Relaxed structures from a DFT study of atomic Ir adsorbed on Ir(211) precovered with 3.7 O per nm²

They can include metastable forms and reference structures, such as a clean host or a free molecule. Learned potentials proposed many of the starting structures, and made any amorphous part.

A slab (Ir73O4), relaxed in rev-vdW-DF2 with the first 36 atoms held:
77
Lattice="10.5678 0 0 -2.1136 10.3543 0 0 0 22.5" pbc="T T F"
Ir 9.511 0.863 6
Ir 7.397 2.589 6
Ir 5.284 4.314 6
Ir 3.17 6.04 6
Ir 1.057 7.766 6
Ir -1.057 9.492 6
Ir 3.523 0 6.788
Ir 1.409 1.726 6.788
Ir -0.705 3.451 6.788
Ir 7.75 5.177 6.788
Ir 5.636 6.903 6.788
Ir 3.523 8.629 6.788
Ir 5.988 0.863 7.575
Ir 3.875 2.589 7.575
Ir 1.761 4.314 7.575
Ir -0.352 6.04 7.575
Ir 8.102 7.766 7.575
Ir 5.988 9.492 7.575
Ir 0 0 8.363
Ir 8.454 1.726 8.363
Ir 6.341 3.451 8.363
Ir 4.227 5.177 8.363
Ir 2.114 6.903 8.363
Ir 0 8.629 8.363
Ir 2.466 0.863 9.151
Ir 0.352 2.589 9.151
Ir 8.806 4.314 9.151
Ir 6.693 6.04 9.151
Ir 4.579 7.766 9.151
Ir 2.466 9.492 9.151
Ir 7.045 0 9.938
Ir 4.932 1.726 9.938
Ir 2.818 3.451 9.938
Ir 0.705 5.177 9.938
Ir -1.409 6.903 9.938
Ir 7.045 8.629 9.938
Ir 9.491 0.843 10.721
Ir 7.382 2.569 10.697
Ir 5.269 4.291 10.721
Ir 3.153 6.014 10.7
Ir 1.049 7.756 10.703
Ir -1.079 9.47 10.7
Ir 1.397 1.704 11.473
Ir 9.846 3.438 11.477
Ir 7.74 5.158 11.477
Ir 5.617 6.887 11.474
Ir 3.503 8.609 11.463
Ir 1.394 10.331 11.463
Ir -0.337 6.059 12.246
Ir 5.983 0.857 12.282
Ir 3.895 2.582 12.279
Ir 1.77 4.338 12.293
Ir 8.123 7.779 12.293
Ir 5.977 9.51 12.279
Ir 0.01 0.004 13.092
Ir 8.511 1.726 13.091
Ir 6.329 3.507 13.091
Ir 4.228 5.189 13.092
Ir 2.134 6.911 13.113
Ir 0.003 8.65 13.113
Ir 2.459 0.831 13.765
Ir 0.398 2.624 13.795
Ir 6.719 6.092 13.795
Ir 4.549 7.752 13.765
Ir 2.444 9.465 13.773
Ir 8.768 4.267 13.852
Ir 2.741 3.445 14.586
Ir 0.757 5.098 14.611
Ir 9.07 6.939 14.612
Ir 7.054 8.553 14.586
Ir 4.929 1.651 14.668
Ir 4.858 10.337 14.668
Ir 7.371 2.557 15.222
O -0.15 6.288 15.796
O 3.929 2.888 15.907
O 6.271 9.606 15.907
O 6.251 1.184 16.2

A slab (Ir73O4), relaxed in rev-vdW-DF2 with the first 36 atoms held:
77
Lattice="10.5678 0 0 -2.1136 10.3543 0 0 0 22.5" pbc="T T F"
Ir 9.511 0.863 6
Ir 7.397 2.589 6
Ir 5.284 4.314 6
Ir 3.17 6.04 6
Ir 1.057 7.766 6
Ir -1.057 9.492 6
Ir 3.523 0 6.788
Ir 1.409 1.726 6.788
Ir -0.705 3.451 6.788
Ir 7.75 5.177 6.788
Ir 5.636 6.903 6.788
Ir 3.523 8.629 6.788
Ir 5.988 0.863 7.575
Ir 3.875 2.589 7.575
Ir 1.761 4.314 7.575
Ir -0.352 6.04 7.575
Ir 8.102 7.766 7.575
Ir 5.988 9.492 7.575
Ir 0 0 8.363
Ir 8.454 1.726 8.363
Ir 6.341 3.451 8.363
Ir 4.227 5.177 8.363
Ir 2.114 6.903 8.363
Ir 0 8.629 8.363
Ir 2.466 0.863 9.151
Ir 0.352 2.589 9.151
Ir 8.806 4.314 9.151
Ir 6.693 6.04 9.151
Ir 4.579 7.766 9.151
Ir 2.466 9.492 9.151
Ir 7.045 0 9.938
Ir 4.932 1.726 9.938
Ir 2.818 3.451 9.938
Ir 0.705 5.177 9.938
Ir -1.409 6.903 9.938
Ir 7.045 8.629 9.938
Ir 9.497 0.839 10.711
Ir 7.376 2.574 10.717
Ir 5.263 4.297 10.698
Ir 3.156 6.009 10.709
Ir 1.039 7.751 10.707
Ir -1.075 9.474 10.696
Ir 1.398 1.703 11.464
Ir 9.849 3.427 11.48
Ir 7.73 5.164 11.488
Ir 5.626 6.89 11.473
Ir 3.502 8.613 11.47
Ir 1.387 10.337 11.46
Ir 5.991 0.862 12.291
Ir 3.889 2.578 12.271
Ir 1.764 4.323 12.294
Ir -0.345 6.053 12.255
Ir 8.122 7.785 12.279
Ir 5.989 9.508 12.288
Ir 0.017 0.013 13.105
Ir 8.463 1.723 13.098
Ir 6.386 3.455 13.091
Ir 4.22 5.243 13.072
Ir 2.122 6.904 13.098
Ir 0.005 8.641 13.116
Ir 2.457 0.833 13.773
Ir 0.367 2.612 13.783
Ir 8.815 4.278 13.783
Ir 4.54 7.79 13.78
Ir 2.438 9.472 13.765
Ir 6.688 6.034 13.896
Ir 2.77 3.434 14.582
Ir 0.762 5.092 14.625
Ir 9.061 6.924 14.604
Ir 7.046 8.535 14.578
Ir 6.98 0.033 14.663
Ir 4.906 1.68 14.679
Ir 5.195 4.289 15.204
O -0.166 6.266 15.801
O 6.273 9.653 15.87
O 6.106 0.978 16.072
O 3.984 2.92 16.116
